Crystal, System, Functional, Remark, Result
CH4(a) → CH3(a) + H(a) on the Rh(211) facet, -, r2SCAN+rVV10//rev-vdW-DF2, the same calculation in rev-vdW-DF2 missed its lab check; the slab's lower magnetic state isn't used, Ea from the adsorbed reactant 0.48 eV; apparent activation energy relative to the gas-phase reactant 0.11 eV
α-cristobalite SiO2(101) surface with 4.9 single silanol groups per nm², "Hf atom (in C6H17HfN2O2; bonded to 2 N and 2 O, and to 2 O of the surface) of the adsorbed product of the step O-Hf(NEtMe)3* + H2O2 → O-Hf(NEtMe)2(OOH)* + HNEtMe (earlier: Hf(NEtMe)4 binds at O-H and loses NEtMe as HNEtMe), at a coverage of 0.61/nm²", r2SCAN ΔSCF on r2SCAN+rVV10 geometries, "its lab check passed, but had no case like this; its calibration, in a metal, may not carry over; the product may have lower forms; less sure for a transition metal in a compound", BE(Hf 4f7/2) relative to E_vac of the surface prior to adsorption (single-line experimental calibration) 21.21 eV
"amorphous multicomponent oxide with In, Ga and Zn cations in a mole ratio of 5:1:3", "In atom (bonded to 6 O at 2.13 to 2.34 Å) (the higher in coupling of 2 such), defect-free quenched configuration #2", HSE06 on r2SCAN geometries, "such values missed their lab check, which had only other elements; a learned potential made the glass", nuclear quadrupole interaction constant C_Q(¹¹⁵In) 154 MHz
short-circuited Zr/wz-AlN/Zr heterostructure with all layers (0001)-oriented, "8 cation planes thick, hcp Zr strained to fit the film, single domain", RPBE on r2SCAN+rVV10 geometries, the same calculation in r2SCAN+rVV10 missed its lab check; an electrode reconstructed; an interface reacted; includes any change in the interface's bonding, ΔΦB for electrons (P away from electrode − P toward electrode) -0.46 eV
electron-induced heterolytic cleavage TaCl4(O2CH) → TaCl3(O2CH)⁺ + Cl⁻ in the gas phase, -, B2GP-PLYP-D3(BJ)//ωB97X-D3(BJ), not checked against measurements, thermochemical threshold Eth(0 K) 7.36 eV
gaseous ZnCl(acac)⁻, "doublet, anion of: (acetylacetonato)chlorozinc", ωB97X-D3(BJ), -, zero-point energy correction 3.030 eV
OH-terminated amorphous Al2O3 (7.2 OH nm⁻²), "1,2,4-triazole adsorbed, in-plane cell area 1.11 nm², pressure of the gas 10 Pa", transition-state theory on rev-vdW-DF2//r2SCAN+rVV10, not checked against measurements; includes a surface proton's move; one patch of a glass that a learned potential made; the slab has a lower form, "log10 θ_mol,eq (fractional, non-reactive) at 250 °C -0.6"
AlCl3 adsorbed on clean cubic TaN(100) (distorted), 0.65 intact molecules per nm², rev-vdW-DF2, "the thin slab distorts; the surface is metastable, as it has a lower form", "shortest interfacial Cl-Ta bond, adsorbate Cl to substrate Ta 2.64 Å"
surface-bound Ti(CH3CH(CH2)CH3)Br3 on Al3Ti(110) with aluminum termination, -, rev-vdW-DF2, -, net Bader charge of the adsorbate -1.66 e; Δφ on adsorption at 1.4 nm² per adsorbate 0.03 eV; harmonic ν_max of the adsorbate 2999 cm⁻¹
Zr(CH3NCH2)(N(CH3)2)3 adsorbed on Si-terminated ZrSi2(021) (axes c < a < b), -, rev-vdW-DF2, -, longest C-N bond length in the adsorbate 1.48 Å
[MoCl(OH)3(H2O)2]- in aqueous media, "geometry: octahedral, multiplicity: 4", ωB97M-V/SMD//B3LYP-D4 with no outer waters, a structure keeps a stray imaginary mode, Mo–Cl Wiberg bond index 0.43; lowest Mo–hydroxide bond order (Wiberg) 0.54; highest WBI among the Mo–OH bonds 0.59; WBI for the Mo–O_water bond 0.24
a free-standing (111) film of 5 cation layers cut from cubic P-43m ZrO2, "in-plane lattice relaxed, with areas as cut, bare, held to its symmetry", r2SCAN+rVV10, not checked against measurements; keeps its phase only while its symmetry is held, mean d(M–O_3c) on the lower-E_vac face 2.19 Å; mean Bader (AIM) charge per O atom bonded to 3 cations at the face whose vacuum level lies lower -1.34 e; mean d(M–O_4c) on the lower-E_vac face 2.19 Å; mean Bader (AIM) charge per O atom bonded to 4 cations at the face whose vacuum level lies lower -1.35 e